According to ωB97M-V//ωB97X-D3(BJ), cleavage of free AsO(OH)⁺ into AsO and OH with the charge remaining on AsO (remark: not checked against measurements) has an energy change on dissociation at 0 K of 1.79 eV.
According to ωB97M-V//ωB97X-D3(BJ), the reaction YH₂(NH₂)⁺(g, rearranged) → YH(NH₂)⁺(g) + H(g) (remark: not checked against measurements) has an energy change on dissociation at 0 K of 1.92 eV.